DFT results

CuInTe2 (I-42d), Bi substituting for Cu, 1 in 8
functional: optB88-vdW
computed energy gap between occupied and unoccupied states: 0.000 eV

Ca3Ag8 (Im-3m, cubic), Pd on the Ag site (6-fold site), on 1 of 32 sublattice sites
functional: mBEEF
computed energy gap between occupied and unoccupied states: 0.000 eV

ordered In0.875Al0.125P (Fmm2, orthorhombic), neutral P on the In site (site 1 of 3), 32-site supercell
functional: DSH
remark: doubtful: the moment doesn't fit the electron count, so bands are partly filled on this k-mesh
computed energy gap between occupied and unoccupied states: 0.000 eV
total magnetic moment per cell: 1 μB
largest on-site spin moment: 0.102 μB

Ge5Si (P2/m, monoclinic), C on the Si site, on 1 of 8 sublattice sites
functional: LDA
computed energy gap between occupied and unoccupied states: 0.066 eV

shcherbinaite (V2O5), Mn on the vanadium site, on 1 of 8 sublattice sites
functional: HSE06
computed energy gap between occupied and unoccupied states: 2.835 eV
total magnetic moment per cell: 2 μB
largest on-site spin moment: 2.276 μB

In2Ga4PSb5 (P3m1), Sn substituting for Sb (site 1 of 5), 1 in 20
functional: r2SCAN
remark: doubtful: the moment doesn't fit the electron count, so bands are partly filled on this k-mesh
computed energy gap between occupied and unoccupied states: 0.000 eV

ThRu4P12 (Im-3), neutral P vacancy, 34-atom cell
functional: HSE06
computed energy gap between occupied and unoccupied states: 0.000 eV

Al3B5P5As3 (P3m1, trigonal), Se on the P site (site 1 of 5), on 1 of 15 sublattice sites
functional: HSE06
computed energy gap between occupied and unoccupied states: 0.000 eV

RbIO2F2 (Pca2_1, orthorhombic), neutral F-site vacancy (3-fold site), 24-site supercell
functional: r2SCAN
computed energy gap between occupied and unoccupied states: 0.801 eV

ordered In0.875Ga0.125P0.25As0.75 (Pmm2, orthorhombic), neutral Ga on the As site (site 2 of 4), 32-site supercell
functional: r2SCAN
remark: doubtful: the moment doesn't fit the electron count, so bands are partly filled on this k-mesh
computed energy gap between occupied and unoccupied states: 0.000 eV

Ga4As3Bi (C2), Te substituting for As (site 1 of 2), 1 in 18
functional: HSE06
computed energy gap between occupied and unoccupied states: 0.000 eV

Y2Sc5N7 (Immm, orthorhombic), Pb on the Y site, on 1 of 4 sublattice sites
functional: r2SCAN
remark: doubtful: a missing or small moment may come from starting with too little spin, or none
computed energy gap between occupied and unoccupied states: 0.000 eV

MgPbSn2Te4 (P2/m, monoclinic)
functional: LDA
computed energy gap between occupied and unoccupied states: 0.000 eV

In3BN4 (P-43m, cubic), Be on the B site, on 1 of 8 sublattice sites
functional: r²SCAN+SOC
computed energy gap between occupied and unoccupied states: 0.000 eV

β-cristobalite SiO2 (I-42d, tetragonal), Fe on the Si site, on 1 of 8 sublattice sites
functional: WC
computed energy gap between occupied and unoccupied states: 0.610 eV

Cd2Hg4Se3Te3 (Cm, monoclinic)
functional: r2SCAN
computed energy gap between occupied and unoccupied states: 0.025 eV